Simulation summary

## PuPd2Si2 (space group I4/mmm)
DFT-HSE06 results
density of states within about 0.4 eV of the Fermi level: 0.506 states/eV per atom

## ordered ScLaSb0.75As0.25 (space group Amm2)
DFT-PBEsol results
density of states within about 0.4 eV of the Fermi level: 0.953 states/eV per atom

## Mn2Pt3Pd3 (space group P1), on the lattice of Mn2Pt3Ni3
DFT-r2SCAN results
density of states within about 0.4 eV of the Fermi level: 0.667 states/eV per atom
largest spin moment on one atom: 3.630 μB

## PdCu4 (space group P42/m), +2.4% biaxial strain in the (001) plane
WC results
density of states within about 0.4 eV of the Fermi level: 0.312 states/eV per atom

## RuIn2 (space group P4/mmm)
DFT-PBEsol results
density of states within about 0.4 eV of the Fermi level: 0.482 states/eV per atom
shear modulus (Hill average): 61.14 GPa
Young's modulus (Hill average): 156.4 GPa
Poisson's ratio (Hill average): 0.279
longitudinal speed of sound in a polycrystal: 4.753 km/s
transverse speed of sound in a polycrystal: 2.631 km/s

## ordered ZrS0.5Se1.25Te0.25 (space group P3m1), (0001)-plane biaxial strain: -0.75%
r2SCAN+rVV10 results
density of states within about 0.4 eV of the Fermi level: 0.195 states/eV per atom

## Mn2Ge (space group P6_3/mmc), ferromagnetic
DFT-r2SCAN results
density of states within about 0.4 eV of the Fermi level: 0.538 states/eV per atom
spin polarisation near the Fermi level: -11.11 %
largest spin moment on one atom: 2.999 μB

## HfCo6Ge6 (space group P6/mmm), (10-10)-plane biaxial strain: -0.8%
r2SCAN+rVV10 results
density of states within about 0.4 eV of the Fermi level: 0.556 states/eV per atom

## Nb2Co8NiAl (space group P3m1)
TM results
density of states within about 0.4 eV of the Fermi level: 1.236 states/eV per atom
spin polarisation near the Fermi level: -26.92 %
largest spin moment on one atom: 1.472 μB

## Ba4AgAu2Bi (space group R3m), R3m configuration, 25% heteroatomic pairs
r2SCAN+SOC results
density of states within about 0.4 eV of the Fermi level: 0.570 states/eV per atom

## Zr2ScFe2Cu (space group I4mm), (110)-plane biaxial strain: +1.2%
GAM results
density of states within about 0.4 eV of the Fermi level: 0.819 states/eV per atom

## WNb3S7Te (space group Pm)
r2SCAN+rVV10 results
density of states within about 0.4 eV of the Fermi level: 0.541 states/eV per atom

## ThSi2-type YSi2 (space group I41/amd)
DFT-HSE06 results
density of states within about 0.4 eV of the Fermi level: 0.354 states/eV per atom

## Ni3GeSi2 (space group Pmm2), shear strain of +6.75% between the [001] and [100] directions
DFT-PBEsol results
density of states within about 0.4 eV of the Fermi level: 0.304 states/eV per atom
energy relative to the unstrained cell: 18.92 meV/atom
shear stress: 7.441 GPa

## ordered Ta0.75Nb0.25FeCoGa (space group P-43m), at 6 GPa
BEEF-vdW results
density of states within about 0.4 eV of the Fermi level: 0.553 states/eV per atom
spin polarisation near the Fermi level: 64.31 %
largest spin moment on one atom: 0.581 μB

## CoCu (space group P-3m1)
PBEsol+SOC results
density of states within about 0.4 eV of the Fermi level: 1.016 states/eV per atom
largest spin moment on one atom: 1.676 μB
largest orbital moment on one atom, in size: 0.119 μB

## ordered NbAs0.5P0.5 (space group Cm), uniaxial [001] strain of +3%, laterally clamped
DFT-PBEsol results
density of states within about 0.4 eV of the Fermi level: 0.287 states/eV per atom
energy relative to the unstrained cell: 13.29 meV/atom
uniaxial stress, positive in tension: 8.788 GPa

## LuScS2 (space group P-3m1)
DFT-r2SCAN results
density of states within about 0.4 eV of the Fermi level: 0.359 states/eV per atom

## MoPt2Cd (space group P4/mmm)
DFT-PBEsol results
density of states within about 0.4 eV of the Fermi level: 0.550 states/eV per atom

## Ti2Nb4Ni9 (space group Cm)
DFT-HSE06 results
density of states within about 0.4 eV of the Fermi level: 0.627 states/eV per atom

## La6GeTe3S2 (space group C2/m), +1.2% [010] uniaxial strain
HSE12s+SOC results
density of states within about 0.4 eV of the Fermi level: 0.384 states/eV per atom

## RhMnNi2Se8 (space group C2/m), at 2 GPa
DFT-r2SCAN results
remark: not the ground state
density of states within about 0.4 eV of the Fermi level: 0.354 states/eV per atom
spin polarisation near the Fermi level: 6.63 %
largest spin moment on one atom: 3.276 μB

## La12CoAuIn4 (space group P-62m)
optPBE-vdW results
density of states within about 0.4 eV of the Fermi level: 1.303 states/eV per atom

## spinel NiIn2O4, spin polarisation off
BLYP results
density of states within about 0.4 eV of the Fermi level: 1.004 states/eV per atom

## PtCd15 (space group P-6m2)
rVV10 results
density of states within about 0.4 eV of the Fermi level: 0.262 states/eV per atom

## TiMo3As8 (space group Pm)
DFT-r2SCAN results
density of states within about 0.4 eV of the Fermi level: 0.404 states/eV per atom

## Ni4Sn3Sb (space group Pmm2)
DFT-r2SCAN results
density of states within about 0.4 eV of the Fermi level: 0.457 states/eV per atom

## TiMnCo4Pb2 (space group P4/nmm), keeping the TiMnCo4Sn2 lattice
DFT-r2SCAN results
density of states within about 0.4 eV of the Fermi level: 0.363 states/eV per atom
spin polarisation near the Fermi level: 35.25 %
largest spin moment on one atom: 3.524 μB

## Nb3MoSe2Te6 (space group P3m1), -1% [1-100] uniaxial strain
r2SCAN-L results
density of states within about 0.4 eV of the Fermi level: 0.679 states/eV per atom

## Zr8NiRuGa2 (space group P422)
DFT-PBEsol results
remark: doubtful: the average over energy may be far from the value at the Fermi level itself, and can even change the other way
density of states within about 0.4 eV of the Fermi level: 1.199 states/eV per atom

## FeCo4Ni8 (space group C2/m), at 8 GPa
BEEF-vdW results
density of states within about 0.4 eV of the Fermi level: 1.069 states/eV per atom
spin polarisation near the Fermi level: -65.87 %
largest spin moment on one atom: 2.605 μB

## Sn4Si7C (space group P3m1)
DFT-PBEsol results
density of states within about 0.4 eV of the Fermi level: 0.175 states/eV per atom